Simulation summary

amorphous TiO2 with 4.1 OH per 100 Å² of surface, bis(ethylcyclopentadienyl)ruthenium adsorbed on a full inhibitor layer of 3-hexyne (bound by hexyne + H* → C6H11*; 2.7 per nm²), less one molecule per cell,, 1.46 nm² supercell by optB88-vdW//r²SCAN+rVV10 (remark: not checked against measurements; one patch of a glass that a learned potential made) => E_ads of the molecule (negative = bound) -1.38 eV
clean W(110), MoCl5 adsorbed on a full inhibitor layer of butanoic acid (bound by nPrCOOH → C4H7O* + O* + ½ H2; 4.0 per nm²), less one molecule per cell,, 1.48 nm² supercell by r²SCAN+rVV10 (remark: not checked against measurements) => E_ads of the molecule (negative = bound) -3.51 eV
amorphous SiO2 with 4.1 OH per 100 Å² of surface, (2,4-dimethylpentadienyl)(ethylcyclopentadienyl)ruthenium adsorbed on a full inhibitor layer of bis(dimethylamino)dimethylsilane (bound by SiMe2(NMe2)2 + H* → SiC4H12N* + C2H7N; 2.1 per nm²), less one molecule per cell,, 1.45 nm² supercell by rev-vdW-DF2//r²SCAN+rVV10 (remark: not checked against measurements; one patch of a glass that a learned potential made; the reference layer relaxed to a lower form; the slab has a lower form) => E_ads of the molecule (negative = bound) -0.80 eV
amorphous Al2O3 with 7.2 OH per 100 Å² of surface, MoO2Cl2 adsorbed on a full inhibitor layer of 2,2,6,6-tetramethyl-3,5-heptanedione (enol) (bound by Hthd + OH* → C11H19O2* + H2O; 1.8 per nm²), less one molecule per cell,, 1.11 nm² supercell by rev-vdW-DF2//r²SCAN+rVV10 (remark: not checked against measurements; one patch of a glass that a learned potential made; the slab has a lower form) => E_ads of the molecule (negative = bound) -1.46 eV
amorphous Si3N4 with 4.3 NH2 and 4.3 NH per nm², carrying the product of Mo(C6H6)2 → Mo(C6H6)* + C6H6, H2 adsorbed, 1.16 nm² cell by optB88-vdW//r²SCAN+rVV10 (remark: not checked against measurements; includes a rearrangement of the surface; one patch of a glass that a learned potential made; the adsorbed molecule has a nearly broken bond; the precursor's own reaction is doubtful; the slab has a lower form) => E_ads of the molecule (negative = bound) -0.09 eV
amorphous HfO2 with 6.7 F per nm², (dimethylamino)trimethylsilane adsorbed, 1.19 nm² cell by rev-vdW-DF2//r²SCAN+rVV10 (remark: not checked against measurements; one patch of a glass that a learned potential made; the slab has a lower form) => E_ads of the molecule (negative = bound) -1.28 eV
disordered RuO2 layer on Ru(0001), with 3.8 OH per nm² (a model of ruthenium's native oxide), tetrakis(dimethylamido)hafnium adsorbed, 1.57 nm² cell by r²SCAN+rVV10 (remark: not checked against measurements; a structure isn't fully relaxed; includes a change of the surface's moments; includes a rearrangement of the surface; one patch of a glass that a learned potential made) => E_ads of the molecule (negative = bound) -3.82 eV
clean Ru(0001), (2,4-dimethylpentadienyl)(ethylcyclopentadienyl)ruthenium adsorbed on a full inhibitor layer of acetylacetone (enol) (bound by Hacac → C5H7O2* + ½ H2; 2.5 per nm²), 1.57 nm² supercell by r²SCAN+rVV10 (remark: not checked against measurements) => E_ads of the molecule (negative = bound) -0.98 eV
amorphous Ta2O5 with 4.7 OH per nm², bis(acetylacetonato)dicarbonylruthenium adsorbed, 1.27 nm² cell by r²SCAN+rVV10 (remark: not checked against measurements; crowded by its periodic images; one patch of a glass that a learned potential made; the slab has a lower form) => E_ads of the molecule (negative = bound) -1.73 eV
bare Mo(110), tricarbonyl(trimethylenemethane)ruthenium adsorbed on a full inhibitor layer of butanal (bound by butanal → C4H7O* + ½ H2; 5.9 per nm²), 1.54 nm² cell by optB88-vdW//r²SCAN+rVV10 (remark: not checked against measurements) => E_ads of the molecule (negative = bound) -0.58 eV
W native oxide, modeled as a-WO3 with 4.1 OH/nm², RuO4 adsorbed, 1.46 nm² supercell by r²SCAN+rVV10 (remark: not checked against measurements; one patch of a glass that a learned potential made) => E_ads of the molecule (negative = bound) -0.69 eV
hydroxylated monoclinic ZrO2(-111), with 4.5 bridging OH per nm², bis(dimethylamino)dimethylsilane adsorbed, 1.33 nm² cell by ωB97M-V//r²SCAN+rVV10 (remark: not checked against measurements; includes a rearrangement of the surface) => E_ads of the molecule (negative = bound) -1.74 eV